DFT results

the gas-phase ligand exchange AlH(CH3)2 + SiH2I2 → AlH(CH3)I + SiH2ICH3 by ωB97X-D3(BJ) => R_Al–C (reacting bond in reactant 1) 1.95 Å, Mayer bond order of the reacting Al-C bond in the first reactant 1.06, Al Hirshfeld charge (first reactant) 0.55 e, length of the reacting Si–I bond in the second reactant 2.41 Å, MBO of the reacting Si–I bond in reactant 2 1.18, Hirshfeld atomic charge q(Si) in the second reactant 0.24 e
intermediate of the gas-phase ligand exchange Al(CH3CH(CH3)O)(CH3)2 + AlH3 → AlH(CH3CH(CH3)O)(CH3) + AlH2(CH3), total spin 0, having both the existing and the new bonds by ωB97X-D3(BJ) => length of the Al–C bond that is cleaved in the reaction 2.14 Å, Mayer bond order (MBO) of the Al–C bond cleaved during the reaction 0.57, length of the Al–H bond that is cleaved in the reaction 1.72 Å, Mayer bond order (MBO) of the Al–H bond cleaved during the reaction 0.49, Al-H internuclear distance for the bond formed in going from reactants to products 1.74 Å, Mayer bond order for the aluminum–hydrogen bond established in the course of the reaction 0.43
the reactant complex of the gas-phase ligand exchange Ir(C2H4)2Cp + AlH3 → IrH(C2H4)2 + AlH2Cp, singlet by ωB97X-D3(BJ) => Al-C internuclear distance for the bond formed in going from reactants to products 2.92 Å, Mayer bond order for the aluminum–carbon bond established in the course of the reaction 0.08
gaseous [AlMe2(NEtMe)]2 by PBE0-D3(BJ) => Al-L bond length (L bound through C) 1.966 Å, min. d(Al-N) (central atom–ligand) 1.972 Å, r<sub>max</sub>(Al–N), central atom to ligand 1.977 Å, IAO net atomic charge on the central aluminum atom 1.08 e, Bader charge of the central Al atom 2.38 e, central atom–central atom distance 2.783 Å
gaseous AlMe2(SH)⁺, doublet, cation of: dimethyl(sulfanyl)aluminium by ωB97X-D3(BJ) => r(Al-C) (center to ligand) 1.921 Å, aluminum–sulfur distance 2.417 Å, carbon–aluminum–carbon angle 147 deg, C–Al–S valence angle 106 deg
reactant complex of the gas-phase reaction Al(CH3CH(CH3)O)(CH3)2 + Si(OOH)(OSiH3)3 → Al(OOSi(OSiH3)3)(CH3CH(CH3)O)(CH3) + CH4, singlet; second reactant: a molecular model of a hydroperoxide; surface modeled: silica by ωB97X-D3(BJ) => length of the Al–C bond that is cleaved in the reaction 1.96 Å, Mayer bond order (MBO) of the Al–C bond cleaved during the reaction 1.12, length of the H–O bond that is cleaved in the reaction 0.97 Å, Mayer bond order (MBO) of the H–O bond cleaved during the reaction 0.94, Al-O internuclear distance for the bond formed in going from reactants to products 2.91 Å, Mayer bond order for the aluminum–oxygen bond established in the course of the reaction 0.12
the transition state of the gas-phase ligand exchange Rh(CH2CHCH2)3 + AlH(CH3)2 → RhH(CH2CHCH2)2 + Al(CH2CHCH2)(CH3)2, singlet path, step 2 of 2 by ωB97X-D3(BJ) => Al-C internuclear distance for the bond formed in going from reactants to products 2.03 Å, Mayer bond order for the aluminum–carbon bond established in the course of the reaction 1.07
reactant complex of the gas-phase ligand exchange Al(CH3CH(CH3)O)(CH3)2 + SiH3N(CH3)2 → Al(CH3CH(CH3)O)(N(CH3)2)(CH3) + SiH3CH3, in the singlet electronic state by ωB97X-D3(BJ) => length of the Al–C bond that is cleaved in the reaction 1.96 Å, Mayer bond order (MBO) of the Al–C bond cleaved during the reaction 1.14, length of the Si–N bond that is cleaved in the reaction 1.86 Å, Mayer bond order (MBO) of the Si–N bond cleaved during the reaction 0.79, Al-N internuclear distance for the bond formed in going from reactants to products 1.98 Å, Mayer bond order for the aluminum–nitrogen bond established in the course of the reaction 0.57
gas-phase reaction Al(CH3CH(CH3)O)(CH3)2 + cyclo[OSiH2OSiH2] → Al(OSiH2OSiH2CH3)(CH3CH(CH3)O)(CH3), second reactant: a molecular model of a siloxane ring of two Si; surface modeled: silica by ωB97X-D3(BJ) => R_Al–C (reacting bond in reactant 1) 1.95 Å, Mayer bond order of the reacting Al-C bond in the first reactant 1.08, Al Hirshfeld charge (first reactant) 0.61 e, length of the reacting Si–O bond in the second reactant 1.68 Å, MBO of the reacting Si–O bond in reactant 2 1.06, Hirshfeld partial charge on Si at the reaction site of the second reactant 0.5 e
gaseous AlMe2(SiCl3)⁻, doublet, anion of: dimethyl(trichlorosilyl)aluminium by ωB97X-D3(BJ) => r(Al-C) (center to ligand) 2.000 Å, aluminum–silicon distance 2.477 Å, carbon–aluminum–carbon angle 114 deg, C–Al–Si valence angle 106 deg
gaseous AlPhCl2⁻, doublet, anion of: dichloro(phenyl)aluminium by ωB97X-D3(BJ) => r(Al-C) (center to ligand) 1.996 Å, r(Al-Cl) (center to ligand) 2.204 Å, C–Al–Cl valence angle 107 deg, chlorine–aluminum–chlorine angle 109 deg
gaseous [AlMe2(SH)]2 by PBE0-D3(BJ) => Al-L bond length (L bound through C) 1.951 Å, Al-L bond length (L bound through S) 2.384 Å, IAO net atomic charge on the central aluminum atom 0.93 e, Bader charge of the central Al atom 2.31 e, central atom–central atom distance 3.177 Å
gas-phase Ga(CH<sub>3</sub>)<sub>3</sub>···AlI<sub>3</sub> adduct formed prior to ligand exchange to Ga(CH<sub>3</sub>)<sub>2</sub>I and Al(CH<sub>3</sub>)I<sub>2</sub>, in the singlet electronic state by ωB97X-D3(BJ) => Al-C internuclear distance for the bond formed in going from reactants to products 2.25 Å, Mayer bond order for the aluminum–carbon bond established in the course of the reaction 0.54
gaseous AlMe2(SH) by PBE0-D3(BJ) => Al-L bond length (L bound through C) 1.949 Å, Al-L bond length (L bound through S) 2.196 Å, IAO net atomic charge on the central aluminum atom 1.04 e, Bader charge of the central Al atom 2.28 e
the reactant complex of the gas-phase protolysis AlH(CH3)2 + HCOOH → AlH(HCOO)(CH3) + CH4, singlet by ωB97X-D3(BJ) => length of the Al–C bond that is cleaved in the reaction 2.01 Å, Mayer bond order (MBO) of the Al–C bond cleaved during the reaction 0.91, length of the H–O bond that is cleaved in the reaction 1.00 Å, Mayer bond order (MBO) of the H–O bond cleaved during the reaction 0.87, Al-O internuclear distance for the bond formed in going from reactants to products 1.99 Å, Mayer bond order for the aluminum–oxygen bond established in the course of the reaction 0.46
gaseous AlMe3(PH3) by PBE0-D3(BJ) => Al-L bond length (L bound through C) 1.976 Å, Al-L bond length (L bound through P) 2.581 Å, IAO net atomic charge on the central aluminum atom 0.96 e, Bader charge of the central Al atom 2.31 e